At the r²SCAN level, the Y-Ni-Ga compound Y3Ni4Ga4 (Immm, orthorhombic) shows a compression modulus of 103 GPa.
According to DD-RSH-CAM with spin-orbit coupling, BeCdSi2P4 (I-4) has a calculated bandgap energy of 2.04 eV.
According to r²SCAN, Ti2InN (P63/mmc) has a mass density of 6.52 g/cm^3, an energy above the convex hull of competing phases of -39 meV/atom, an E_coh per atom of 5.35 eV/atom and a D(EF) of 0.54 per eV per atom. In the lab, it shows a density of 6.54 g/cm³ (hexagonal, X-ray density).
At the HSE06+D3 level, Sb2Se2S (R-3m, rhombohedral) shows an E_form of -0.26 eV/atom.